C on Si's site near the interface of nitrided SiO2 on 4H-SiC(11-20), 6.8 Å into the 4H-SiC from interface 2, at a site bonded to 4 C by DFT-HSE06 (remark: one site in one model; shallow levels aren't counted) -> energetically favored charge state across the whole 4H-SiC bandgap 0.00 e